Computed values

We ran PBE+D3(BJ) on an ultrathin sheet of ordered GaTe0.5Se0.5 in R3m, #160 (layer count 2) and found that its mean distance to the nearest neighbour is 2.513 Å, its height between the outermost atoms is 13.03 Å and its mean spacing of the layers is 8.124 Å.
When the (001) surface of Pt in Fm-3m (6.0 Å film) is calculated with GGA-PBE, the mean distance to the nearest neighbour is 2.763 Å, the distance between the film's outermost nuclei is 3.849 Å and the shortest distance between two atoms is 2.763 Å.
We ran GGA-PBEsol on a (010)-oriented surface of ordered Zr0.5Ti0.5Si2 in Amm2, #38 (3.6 Å thick) and found that its mean distance to the nearest neighbour is 2.440 Å, its distance between the film's outermost nuclei is 2.740 Å and its shortest distance between two atoms is 2.363 Å.
When a (110)-oriented surface of ZrTi2CN2 in I4mm, #107 (8.7 Å thick) is calculated with r2SCAN meta-GGA, the mean distance to the nearest neighbour is 2.079 Å, the distance between the film's outermost nuclei is 6.703 Å and the shortest distance between two atoms is 1.973 Å.
When a (110)-oriented surface of PbCoNb in F-43m, #216 (10.6 Å thick) is calculated with GGA-PBEsol, the mean distance to the nearest neighbour is 2.496 Å, the distance between the film's outermost nuclei is 9.094 Å and the shortest distance between two atoms is 2.357 Å.
When a (110)-oriented surface of BiLiPd2 in P4/mmm, #123 (9.7 Å thick) is calculated with GGA-PBEsol, the mean distance to the nearest neighbour is 2.685 Å, the distance between the film's outermost nuclei is 8.014 Å and the shortest distance between two atoms is 2.630 Å.
When an ultrathin sheet of MoWSe3Te is calculated with GGA-PBEsol, the mean distance to the nearest neighbour is 2.549 Å, the height between the outermost atoms is 3.546 Å, the lattice constant a is 3.330 Å, the lattice constant b is 5.748 Å and the mean distance from Se to its 3 nearest neighbours is 2.525 Å.
When the (11-20) surface of Mg2CdZnO4 in P3m1 (5.0 Å film) is calculated with GGA-PBEsol, the mean distance to the nearest neighbour is 1.938 Å, the distance between the film's outermost nuclei is 3.714 Å and the shortest distance between two atoms is 1.855 Å.
When a film, in (10-10) orientation, of indium nitride (~12 Å thick, outermost In replaced by B) is calculated with GGA-PBEsol, the mean distance to the nearest neighbour is 1.934 Å, the height between the outermost atoms is 9.130 Å and the distance from a replaced site to the nearest atom of the rest of the film is 1.364 Å.
We ran GGA-PBEsol on a (0001)-oriented surface of Nb3Te4 in P63/m, #176 (3.6 Å thick) and found that its mean distance to the nearest neighbour is 2.715 Å, its distance between the film's outermost nuclei is 5.142 Å and its shortest distance between two atoms is 2.710 Å.
When a (001)-oriented surface of aluminum tantalate in P2/c, #13 (7.3 Å thick) is calculated with GGA-PBEsol, the mean distance to the nearest neighbour is 1.864 Å, the distance between the film's outermost nuclei is 6.527 Å and the shortest distance between two atoms is 1.829 Å.
When a (100)-oriented surface of SbGa2P2As in Imm2, #44 (7.8 Å thick) is calculated with GGA-PBE, the mean distance to the nearest neighbour is 2.465 Å, the distance between the film's outermost nuclei is 6.405 Å and the shortest distance between two atoms is 2.368 Å.
We ran GGA-PBEsol on a (11-20)-oriented surface of In4NP2As in R3m, #160 (6.1 Å thick) and found that its mean distance to the nearest neighbour is 2.384 Å, its distance between the film's outermost nuclei is 4.954 Å and its shortest distance between two atoms is 2.072 Å.
When a (110)-oriented surface of ordered PbS0.5Se0.5 in P4/mmm, #123 (6.0 Å thick) is calculated with r2SCAN meta-GGA, the mean distance to the nearest neighbour is 2.716 Å, the distance between the film's outermost nuclei is 2.948 Å and the shortest distance between two atoms is 2.654 Å.
We ran GGA-PBEsol on a (110)-oriented surface of magnesium oxide (22.3 Å thick) and found that its mean distance to the nearest neighbour is 2.078 Å, its distance between the film's outermost nuclei is 20.77 Å and its shortest distance between two atoms is 2.007 Å.
We ran GGA-PBEsol on a (110)-oriented surface of MoW6 in C2/m, #12 (8.6 Å thick) and found that its mean distance to the nearest neighbour is 2.612 Å, its distance between the film's outermost nuclei is 7.647 Å and its shortest distance between two atoms is 2.520 Å.
We ran GGA-PBE on a (11-20)-oriented surface of ordered MgS0.5Se0.5 in P3m1, #156 (6.2 Å thick) and found that its mean distance to the nearest neighbour is 2.439 Å, its distance between the film's outermost nuclei is 4.545 Å and its shortest distance between two atoms is 2.372 Å.
We ran GGA-PBE on a (100)-oriented surface of AlGa2As2Sb in Imm2, #44 (4.2 Å thick) and found that its mean distance to the nearest neighbour is 2.476 Å, its distance between the film's outermost nuclei is 3.757 Å and its shortest distance between two atoms is 2.421 Å.
We ran GGA-PBE on the (010) surface of RbAlO2 in Pna21 (11.9 Å film) and found that its mean distance to the nearest neighbour is 2.028 Å, its distance between the film's outermost nuclei is 11.08 Å and its shortest distance between two atoms is 1.682 Å.
When a (001)-oriented surface of wolframite-type scandium niobate (7.6 Å thick) is calculated with GGA-PBEsol, the mean distance to the nearest neighbour is 1.913 Å, the distance between the film's outermost nuclei is 6.703 Å and the shortest distance between two atoms is 1.818 Å.
We ran GGA-PBE on a (110)-oriented surface of bcc iron in Im-3m, #229 (10.0 Å thick) and found that its mean distance to the nearest neighbour is 2.448 Å, its distance between the film's outermost nuclei is 8.020 Å and its shortest distance between two atoms is 2.448 Å.
When a (11-20)-oriented surface of Sn2GeSeTe2 in P3m1, #156 (8.5 Å thick) is calculated with r2SCAN meta-GGA, the mean distance to the nearest neighbour is 2.772 Å, the distance between the film's outermost nuclei is 6.595 Å and the shortest distance between two atoms is 2.601 Å.
We ran GGA-PBE on a (100)-oriented surface of ordered SnS0.5Se0.5 in Pmn21, #31 (8.2 Å thick) and found that its mean distance to the nearest neighbour is 2.632 Å, its distance between the film's outermost nuclei is 6.417 Å and its shortest distance between two atoms is 2.513 Å.
When a (010)-oriented surface of IrGe in Pnma, #62 (5.3 Å thick) is calculated with r2SCAN meta-GGA, the mean distance to the nearest neighbour is 2.427 Å, the distance between the film's outermost nuclei is 3.523 Å and the shortest distance between two atoms is 2.411 Å.